{"compound": "yttrium nickel rhodium silicide Y3Ni2Rh2Si4", "space_group": "Immm", "method": "r2SCAN", "heat of formation [eV per atom]": -1.0}
{"compound": "Y2Rh2Ag intermetallic", "space_group": "P4/mbm", "method": "r2SCAN", "heat of formation [eV per atom]": -0.7}
{"compound": "La2PtAu intermetallic", "space_group": "P2_1/m", "method": "r2SCAN", "heat of formation [eV per atom]": -1.1}
{"compound": "RbCuTeBr6", "space_group": "C2", "method": "r2SCAN+rVV10", "heat of formation [eV per atom]": -0.7}
{"compound": "titanium chromium phosphide TiCr6P4", "space_group": "P-6m2", "method": "r2SCAN", "heat of formation [eV per atom]": -0.5}
{"compound": "UHTeI", "space_group": "R3m", "method": "r2SCAN+rVV10", "heat of formation [eV per atom]": -0.9}
{"compound": "Ba3Pt8Cu intermetallic", "space_group": "R3m", "method": "r2SCAN", "heat of formation [eV per atom]": -0.6}
{"compound": "Cs2Sn2As2Se", "space_group": "C2/m", "method": "r2SCAN+rVV10", "heat of formation [eV per atom]": -0.6}
{"compound": "La12Al5Sn", "space_group": "Immm", "method": "r2SCAN", "heat of formation [eV per atom]": -0.3}
{"compound": "SrAuGa6 intermetallic", "space_group": "P4/mmm", "method": "r2SCAN", "heat of formation [eV per atom]": -0.4}
{"compound": "strontium gold gallium germanide Sr2Au3Ga4Ge", "space_group": "P-4m2", "method": "r2SCAN", "heat of formation [eV per atom]": -0.6}
{"compound": "ordered SrGe1.5Si0.5", "space_group": "Fmmm", "method": "r2SCAN", "heat of formation [eV per atom]": -0.5}
{"compound": "tungsten nickel boride W2NiB2", "space_group": "P4/mbm", "method": "r2SCAN", "heat of formation [eV per atom]": -0.4}
{"compound": "Cs2NaSbS4", "space_group": "Fddd", "method": "r2SCAN+rVV10", "heat of formation [eV per atom]": -1.0}
{"compound": "terbium tungsten boride TbWB4", "space_group": "Pbam", "method": "r2SCAN", "heat of formation [eV per atom]": -0.6}
{"compound": "Rb2KCrI6", "space_group": "R-3", "method": "r2SCAN+U+rVV10", "heat of formation [eV per atom]": -1.2}
{"compound": "Cr4ZnC2P", "space_group": "P-6m2", "method": "r2SCAN", "heat of formation [eV per atom]": -0.1}
{"compound": "europium magnesium germanide EuMg3Ge3", "space_group": "Cmcm", "method": "r2SCAN", "heat of formation [eV per atom]": -0.5}
{"compound": "SrBi2Te4", "space_group": "Cmcm", "method": "r2SCAN+rVV10", "heat of formation [eV per atom]": -0.7}
{"compound": "C9H9N3O5", "space_group": "P2_1", "method": "r2SCAN+rVV10", "heat of formation [eV per atom]": -0.2}
{"compound": "hafnium zinc phosphide Hf4ZnP", "space_group": "I422", "method": "r2SCAN", "heat of formation [eV per atom]": -0.7}
{"compound": "sodium lithium copper oxide Na2Li3CuO4", "space_group": "C2/m", "method": "r2SCAN", "heat of formation [eV per atom]": -1.5}
{"compound": "C16H8Br2F4N2", "space_group": "P-1", "method": "r2SCAN+rVV10", "heat of formation [eV per atom]": -0.2}
{"compound": "Y2NiRu3 intermetallic", "space_group": "R-3m", "method": "r2SCAN", "heat of formation [eV per atom]": -0.3}